Computed values

| Formula | Symmetry | Case | Functional | Remark | Result |
|---|---|---|---|---|---|
| trigonal KAg3CdC6N6 | P312 | +1.5% biaxial strain in the (0001) plane, other dimensions held | mBJ | - | harmonic average of the effective mass of holes over crystal directions 1.394 m₀ |
| hexagonal RbZnCO3F | P-6m2 | - | PBEsol | doubtful | harmonic average of the effective mass of holes over crystal directions 2.374 m₀ |
| Mg2Hg3SeSTe3 | C2221 | - | TASK | - | harmonic average of the effective mass of holes over crystal directions 0.744 m₀ |
| rhombohedral NiCo2HfO6 | R3 | +2.4% biaxial strain in the (0001) plane | HSE06 | - | harmonic average of the effective mass of holes over crystal directions 6.740 m₀; maximum spin magnetic moment on a single atom 1.726 Bohr magnetons |
| trigonal ScTlTe2O8 | P-3m1 | - | r2SCAN | doubtful | harmonic average of the effective mass of holes over crystal directions 2.342 m₀ |
| Ag2CdSnSTe3 | Cm | Cm order with 50% unlike pairs | LAK | - | harmonic average of the effective mass of holes over crystal directions 0.282 m₀ |
| rhombohedral Sn2GeS6 | R-3 | at 3 GPa | rev-vdW-DF2 | - | harmonic average of the effective mass of holes over crystal directions 0.591 m₀ |
| hexagonal CaHOBr | P6_3mc | - | r2SCAN | - | harmonic average of the effective mass of holes over crystal directions 1.068 m₀; arithmetic mean of the Voigt and Reuss shear moduli 21.06 GPa; Hill-averaged Young's modulus 54.43 GPa; C11 81.97 GPa; C12 34.75 GPa |
| monoclinic FeSbSe | P2_1/c | - | r2SCAN | - | harmonic average of the effective mass of holes over crystal directions 0.915 m₀ |
| orthorhombic ZnBi2O6 | Pnnm | - | r2SCAN | - | harmonic average of the effective mass of holes over crystal directions 3.194 m₀ |
| CdI2-type SiS2 | P-3m1 | at 4 GPa | r2SCAN | - | harmonic average of the effective mass of holes over crystal directions 0.542 m₀ |
| Mg2SiGeO6 | C2/m | - | PBEsol | doubtful | harmonic average of the effective mass of holes over crystal directions 2.018 m₀ |
| tetragonal Rb2GeClBr5 | I4mm | +2.4% biaxial strain in the (001) plane | PBEsol | doubtful | harmonic average of the effective mass of holes over crystal directions 1.097 m₀ |
| tetragonal ordered Cs0.5Rb0.5F2 | I4_1/amd | - | HSE06 | - | harmonic average of the effective mass of holes over crystal directions 0.834 m₀ |
| rhombohedral ordered Cs0.5K0.5InF3 | R3 | +0.8% biaxial strain in the (10-10) plane | PBEsol | doubtful | harmonic average of the effective mass of holes over crystal directions 1.613 m₀ |
| B-Ta2O5 | C2/c | - | GLLB-SC | doubtful | harmonic average of the effective mass of holes over crystal directions 4.005 m₀ |
| triclinic Hf2PdS6 | P-1 | - | r2SCAN+D3(BJ) | doubtful: two programs disagree under rev-vdW-DF2 | harmonic average of the effective mass of holes over crystal directions 1.440 m₀ |
| monoclinic Ta2NbSbO10 | Pm | +4.5% biaxial strain in the (010) plane | rev-vdW-DF2 | doubtful | harmonic average of the effective mass of holes over crystal directions 5.811 m₀ |
| rhombohedral MgCN2 | R-3m | - | LDA | - | harmonic average of the effective mass of holes over crystal directions 1.143 m₀ |
| SnPb2TeO4Br2 | Amm2 | -1.2% biaxial strain in the (100) plane | PBEsol | - | harmonic average of the effective mass of holes over crystal directions 0.900 m₀; E(ε) − E(0) 1.840 meV/atom; average in-plane stress (tensile positive) -1.290 GPa |
| rhombohedral ordered Hf0.5Ti0.5NiSi | R3m | -0.5% biaxial strain in the (0001) plane | r2SCAN | - | harmonic average of the effective mass of holes over crystal directions 0.809 m₀; E(ε) − E(0) 0.900 meV/atom; average in-plane stress (tensile positive) -1.708 GPa |
| cubic K2PdH6 | Fm-3m | - | r2SCAN | doubtful | harmonic average of the effective mass of holes over crystal directions 2.700 m₀ |
| monoclinic P4SO6 | P2_1/c | at 1 GPa | rVV10 | - | harmonic average of the effective mass of holes over crystal directions 0.848 m₀ |
| SbTlF6 | R-3 | - | HSE06 | doubtful | harmonic average of the effective mass of holes over crystal directions 6.927 m₀ |
| trigonal Ac2O3 | P-3m1 | -1% biaxial strain in the (0001) plane | PBEsol | - | harmonic average of the effective mass of holes over crystal directions 1.171 m₀; E(ε) − E(0) 2.547 meV/atom; average in-plane stress (tensile positive) -2.228 GPa |
| hexagonal CaCdOS | P6_3mc | - | SCAN | - | harmonic average of the effective mass of holes over crystal directions 0.564 m₀ |
| rhombohedral AlInSe3 | R3m | - | r2SCAN+D3(BJ) | - | harmonic average of the effective mass of holes over crystal directions 0.558 m₀; arithmetic mean of the Voigt and Reuss shear moduli 18.61 GPa; Hill-averaged Young's modulus 47.78 GPa; C11 93.42 GPa; C12 39.11 GPa |
| CsKH2Cl4 | I422 | - | HSE06 | doubtful | harmonic average of the effective mass of holes over crystal directions 1.603 m₀ |
| trigonal BaFeTeO6 | P312 | - | rSCAN | - | harmonic average of the effective mass of holes over crystal directions 3.920 m₀; maximum spin magnetic moment on a single atom 1.809 Bohr magnetons |
| rhombohedral KNbO3 | R3m | -4.5% biaxial strain in the (11-20) plane, other dimensions held | WC | doubtful | harmonic average of the effective mass of holes over crystal directions 1.318 m₀ |
| delafossite ScCuO2 | R-3m | - | HSE06 | doubtful | harmonic average of the effective mass of holes over crystal directions 3.487 m₀ |
| tetragonal KAu2P | I-42d | +1.5% biaxial strain in the (001) plane, other dimensions held | r2SCAN | - | harmonic average of the effective mass of holes over crystal directions 0.299 m₀; E(ε) − E(0) 2.087 meV/atom; average in-plane stress (tensile positive) 0.652 GPa |